## amorphous In-Ga-Zn-O (In:Ga:Zn = 2:1:2), O atom (bonded to 2 Ga and 1 Zn; 2.68 Å from the defect) at an O vacancy (charge 0; the missing O was bonded to 2 In and 1 Zn; nearest metals In at 1.7 Å, In at 1.9 Å, Zn at 2.0 Å, Zn at 2.9 Å and Ga at 3.6 Å)
r2SCAN results
remark: not checked against measurements; a learned potential made the glass; with the core hole its sign may differ
initial-state O 1s binding-energy shift (relative to its element's mean in the defect-free film): 0.52 eV
initial-state O 1s binding-energy shift (relative to the same atom without the defect): 0.22 eV

## In-Ga-O in the amorphous phase (In:Ga at. ratio 1:5), O atom (bonded to 3 Ga; 3.29 Å from the defect) at an O vacancy (charge +2; the missing O was bonded to 1 In and 2 Ga; nearest metals In at 2.3 Å, Ga at 2.5 Å, Ga at 2.9 Å, Ga at 3.1 Å and Ga at 3.3 Å)
r2SCAN results
remark: not checked against measurements; a learned potential made the glass; includes a lasting rearrangement of the glass; without the cell's charged background, about 0.2 eV higher per unit of positive charge; with the core hole its sign may differ
initial-state O 1s binding-energy shift (relative to its element's mean in the defect-free film): 0.03 eV
initial-state O 1s binding-energy shift (relative to the same atom without the defect): -0.03 eV

## Ga-Zn-O in the amorphous phase (Ga:Zn at. ratio 2:1), O atom (bonded to 3 Ga; to 2 Ga and 1 Zn without the defect; 1.49 Å from the defect) at an O vacancy (charge +2; the missing O was bonded to 3 Ga; nearest metals Ga at 1.7 Å, Ga at 1.9 Å, Ga at 2.5 Å, Ga at 3.3 Å and Zn at 3.3 Å)
r2SCAN results
remark: not checked against measurements; a learned potential made the glass; includes a lasting rearrangement of the glass; without the cell's charged background, about 0.2 eV higher per unit of positive charge; with the core hole its sign may differ
initial-state O 1s binding-energy shift (relative to its element's mean in the defect-free film): 1.09 eV
initial-state O 1s binding-energy shift (relative to the same atom without the defect): 1.08 eV

## amorphous In-Ga-Zn oxide (In:Ga:Zn = 2:3:1), O atom (bonded to 2 Ga and 1 Zn; 2.47 Å from the defect) at interstitial H (charge +1; as a hydroxyl; nearest metals Ga at 2.5 Å, Ga at 2.6 Å, Ga at 2.6 Å, Zn at 2.7 Å and In at 2.8 Å)
r2SCAN results
remark: not checked against measurements; a learned potential made the glass; without the cell's charged background, about 0.2 eV higher per unit of positive charge; with the core hole its sign may differ
initial-state O 1s binding-energy shift (relative to its element's mean in the defect-free film): 0.26 eV
initial-state O 1s binding-energy shift (relative to the same atom without the defect): 0.25 eV